First-principles data

LaPdCuSn2 (P21/m, no. 11) | MGGAC | DOS near E_F (about ±0.2 eV) 0.414 states/eV per atom
ErAu4 (I4/m, no. 87), (101) facet, t_film = 3.5 Å | DFT (LDA) | DOS near E_F (about ±0.2 eV) 4.009 states/eV per atom | spin polarization near E_F -92.89 % | maximum local spin moment 2.456 μ_B